DFT results

## single MoS2 sheet on a polar monolayer Al2Se3 substrate of the α-In2Se3 structure type, 2×2 on √3×√3 cells, rotated by 30°, the polar layer strained to fit, the polar layer's dipole away from MoS2, which lies on its sixfold side
optB86b-vdW results
remark: not checked against measurements
layer-layer binding energy: 19.48 meV/Å^2
vdW gap d_vdW (atomic plane to atomic plane): 3.390 Å
out-of-plane electrostatic potential difference Δφ, vacuum above minus below: -1.899 V

## amorphous Al2O3 with 7.2 OH per 100 Å² of surface, reaction Mo(cht)(CO)3 → Mo(cht)(CO)2* + CO (Mo(cht)(CO)3 = tricarbonyl(cycloheptatriene)molybdenum) at a full inhibitor layer of acetic acid (bound by AcOH + OH* → C2H3O2* + H2O; 5.4 per nm²), 1.11 nm² cell
optB88-vdW//r²SCAN+rVV10 results
remark: not checked against measurements; a surface atom is drawn up, over an unknown barrier; from a constrained structure, not a true saddle; one patch of a glass that a learned potential made; the reference layer relaxed to a lower form; the slab has a lower form
transition-state energy relative to the separated reactants: 2.83 eV
Ea from the adsorbed state: 3.71 eV
ΔETS = ETS(with inhibitor) − ETS(without inhibitor), best site on each surface: 2.68 eV